crystal, space group, system, functional, work function [eV]
LiBaSrOsO6, F-43m, (110) face, r²SCAN, 4.47
Ru4ZnSi3, P4/mmm, (113) face, r²SCAN, 4.65
HfNi3, Pm-3m, "(211) face, no spin", r²SCAN, 4.21
V3AuC2, P-3m1, (0001) surface, r²SCAN, 4.99
Cu3SeI2, Imm2, (010) face, r²SCAN, 5.21
CrNb4S4, I4/m, (100) face, r²SCAN, 3.90
KTh2Ga2Ge2N2, R-3m, (0001) face, r2SCAN+rVV10, 2.19
FeCo2Si3, P212121, (100) face, r²SCAN, 4.58
Ti4N5, P-1, (110) face, r²SCAN, 3.75
MgZr2N3, I4/mmm, (110) face, r²SCAN, 2.24
TiW2Au, P42/mmc, (112) face, r²SCAN, 4.29
LiRhPd3Zn3, R-3m, (01-12) face, r²SCAN, 4.37
LuScSb2, R-3m, (10-14) surface, r2SCAN+rVV10, 4.26
LaNiSb, P63/mmc, "(10-12) face, no spin", r²SCAN, 3.09
Cu2SeS, I-42d, (001) face, PBEsol, 5.58
Mn4Sn3, Pnma, (103) face, r²SCAN, 4.45
IrCd4, Im-3m, (310) face, r²SCAN, 3.83
BaNd4Os5Si15, I4, (100) surface, r²SCAN, 4.13
Cu12Sb3AsS16, Amm2, (010) face, r²SCAN, 5.35
RaRhAl4, P4/nbm, (212) face, r²SCAN, 3.08
HfMo7, C2/m, (201) face, r²SCAN, 4.47
Ta26C27, Fm-3m, (100) face, r²SCAN, 3.66
Ti2WRu5B2, P4/mbm, (311) face, r²SCAN, 4.53
TiV2C2, R-3m, (01-18) surface, LDA, 4.24
Li2Ca9Sn3O4, Cmmm, (041) surface, r2SCAN+rVV10, 2.99
ScNi, Pm-3m, "(110) surface, no spin", r²SCAN, 3.58
LaCu3, Immm, (110) face, r2SCAN+rVV10, 3.07
WRu3, P63/mmc, (20-21) face, r²SCAN, 4.83
SrCu2Al2, I4/mmm, (001) face, r²SCAN, 1.91
MoBe2, Fd-3m, (100) face, r²SCAN, 4.12
Zr3As, P4/nmm, (001) surface, r²SCAN, 4.70
HfZr2C2, C2/c, (11-1) surface, r²SCAN, 3.37